First-principles data

bare Pt(111) substrate, ordered monolayer of the phosphonic acid C11H25O3P (R-PO(OH)2 → RPO3H* + ½ H2, R = undecyl), 4.28 molecules per square nanometre, with 2 in the computational cell / optB88-vdW on rev-vdW-DF2 geometries (remark: not checked against measurements; noisy by about 0.05 eV) / bare-surface work function Φ_0: 6.00 eV
pristine TiN(100), ordered monolayer of the phosphonic acid C11H25O4P (R-PO(OH)2 → RPO3H* + ½ H2, R = 11-hydroxyundecyl), 3.2 molecules per square nanometre, with 2 in the computational cell / optB88-vdW on rev-vdW-DF2 geometries (remark: not checked against measurements; noisy by about 0.05 eV) / bare-surface work function Φ_0: 3.19 eV
bare Ta(110) substrate, ordered monolayer of the carboxylic acid C12H25NO2 (R-COOH → RCOO* + ½ H2, R = 11-aminoundecyl), 4.35 molecules per square nanometre, with 1 in the computational cell / r2SCAN+rVV10 on rev-vdW-DF2 geometries (remark: not checked against measurements) / bare-surface work function Φ_0: 5.01 eV
bare Pd(111) substrate, ordered monolayer of the carboxylic acid C19H38O2 (R-COOH → RCOO* + ½ H2, R = octadecyl), 3.81 molecules per square nanometre, with 1 in the computational cell / optB88-vdW on rev-vdW-DF2 geometries (remark: not checked against measurements; r2SCAN+rVV10's magnetism here may be an artefact; noisy by about 0.05 eV) / bare-surface work function Φ_0: 5.58 eV
bare Cu(100) substrate, ordered monolayer of the carboxylic acid C13H23F3O2 (R-COOH → RCOO* + ½ H2, R = 12,12,12-trifluorododecyl), 3.94 molecules per square nanometre, with 1 in the computational cell / optB88-vdW on rev-vdW-DF2 geometries (remark: not checked against measurements; noisy by about 0.05 eV) / bare-surface work function Φ_0: 4.84 eV
bare Ag(111), ordered monolayer of the amine C12H27N (R-NH2 → RNH2*, R = dodecyl), 4.63 molecules per nm², 1 per cell / optB88-vdW on rev-vdW-DF2 geometries (remark: not checked against measurements; noisy by about 0.05 eV) / bare-surface work function Φ_0: 4.80 eV
bare Ir(111) substrate, ordered monolayer of the amine C12H27N (R-NH2 → RNH2*, R = dodecyl), 5.24 molecules per square nanometre, with 1 in the computational cell / r2SCAN+rVV10 on rev-vdW-DF2 geometries (remark: not checked against measurements) / bare-surface work function Φ_0: 5.64 eV
bare W₂N(001) crystallizing in the tetragonal β-Mo₂N type, ordered monolayer of the thiol C6H6S (R-SH → RS* + ½ H2, R = phenyl), 3.64 molecules per square nanometre, with 2 in the computational cell / rev-vdW-DF2 (remark: not checked against measurements) / bare-surface work function Φ_0: 4.23 eV
adsorbate-free θ-phase TaN(0001) with Ta as the top layer, ordered monolayer of the phosphonic acid C8H19O3P (R-PO(OH)2 → RPO3H* + ½ H2, R = octyl), 4.48 molecules per square nanometre, with 1 in the computational cell / rev-vdW-DF2 (remark: not checked against measurements) / bare-surface work function Φ_0: 5.31 eV